Within r²SCAN+rVV10, I3 In1 Zn1 [P42/nmc] is found to have an enthalpy of formation of -0.57 eV atom⁻¹.
Measurements on TaS3 (phase not stated) find a density of 5.959 g/cm³ (x-ray). TaS3 [P21/m] was studied in r²SCAN+rVV10, where its theoretical density equals 6.37 g cm⁻³, its energy relative to competing phases equals 46 meV/atom, its E_coh per atom equals 5.31 eV atom⁻¹ and its D(E_F) equals 0.23 per eV per atom.
Within r²SCAN+D4, Ag1 Cu1 S4 Sb2 [P21/m] is found to have a net magnetization of 0.00 μ_B/atom.
Within r²SCAN, the Ga1 Ru1 Sc2 (311) surface [Fm-3m] is found to have a surface energy of 1.69 J/m2.